Task: estimate the DFT (r2SCAN) result for Pd2As (space group Cmc21) (-2.4% biaxial strain in the (001) plane).
Answer: maximum first-shell bond length around arsenic 2.777 angstrom and (001) out-of-plane strain 2.733 %

Q: What does DFT (PBEsol) give for MgPdNiIn (space group F-43m) (remark: without LO-TO splitting)?
A: The maximum zone-center phonon frequency (no LO-TO splitting) is 267 1/cm.

Q: What does r2SCAN+SOC give for NdTe3 (space group Cmcm)?
A: The electronic density of states near the Fermi level (within about 0.2 eV) is 0.312 states/eV per atom, the largest local spin magnetic moment μ_spin is 2.741 μB and the max. abs. orbital moment on a single atom is 0.579 μB.

Q: What does DFT (PBEsol) give for MgCu5S5Se (space group P3m1) (+0.75% biaxial strain in the (0001) plane)?
A: The V/N is 18.3 Å3/atom.

Q: What does HSE06+D3(BJ) give for hexagonal Sb2Te (space group P-3m1) (+1.5% uniaxial strain along [11-20])?
A: The V/N is 29.7 Å3/atom.

Q: What does DFT (PBEsol) give for SrPdSb3 (space group I4mm)?
A: The enthalpy of formation is -0.52 eV atom⁻¹.

Task: estimate the DFT (r2SCAN) result for Mn5Pt4Au (space group P4/mmm) (spins ferromagnetic).
Answer: calculated bandgap energy 0.00 eV

Task: estimate the DFT (PBEsol) result for TiOF (space group P4_12_12).
Answer: net spin moment 0.32 μ_B/atom

Q: What does r2SCAN+D3(BJ)-ATM give for Ru7Ge3Si (space group P-6m2)?
A: The calculated bandgap energy is 0.00 eV.

Task: estimate the rVV10 result for CSe2 (space group P-3m1).
Answer: enthalpy of formation 1.40 eV atom⁻¹

Experimentally, MnSi (cubic B20, P213) at ambient pressure has an ordered moment of 0.4 μB (for Mn, helimagnetic ordered state).
Q: What does DFT (PBEsol) give for B20 MnSi (space group P2_13) (at 5 GPa)?
A: The electronic density of states near the Fermi level (within about 0.2 eV) is 0.720 states/eV per atom, the spin polarization around the Fermi energy is -27.75 % and the largest local spin magnetic moment μ_spin is 0.894 μB.

Task: estimate the hybrid DFT (HSE06) result for trirutile Li2TiF6 (at 3 GPa).
Answer: calculated bandgap energy 6.78 eV